First-principles data

| compound | case | functional | remark | result |
|---|---|---|---|---|
| unpassivated (010)-oriented NiSi (Pnma axes, with b the smallest lattice constant) | tricarbonyl(2,3-dimethylbutadiene)ruthenium adsorbed, 1.13 nm² periodic slab model | r2SCAN+rVV10 | a lower, reacted state exists; includes a rearrangement of the surface; the slab has a lower form | adsorption-induced dipole moment per cell, positive if its positive end points away from the surface 0.51 e Å; work function change ΔΦ on adsorption -0.79 eV; zero-point vibrational energy correction to E_ads 0.02 eV; harmonic ΔS of adsorption at 250 °C and 1 bar -263 J/(mol K) |
| amorphous SiO2 with a methylated surface, used as a model of SiOCH, having 2.8 Si-CH3 and 1.4 OH per square nanometer | reaction [C2H3O2]* + Ru(acac)2(CO)2 → [C2H3O2]Ru(acac)2(CO)* + CO (Ru(acac)2(CO)2 = bis(acetylacetonato)dicarbonylruthenium) at a full inhibitor layer of acetic acid (bound by AcOH + OH* → C2H3O2* + H2O; 0.7 per nm²), 1.45 nm² periodic slab model | r2SCAN+rVV10 | not checked against measurements; one patch of a glass that a learned potential made; the slab may have a lower form | transition-state level, with the zero of energy at the separated reactants 1.96 eV; energy of the adsorbed products relative to the separated reactants 0.83 eV; E(separated products) − E(separated reactants) 1.04 eV |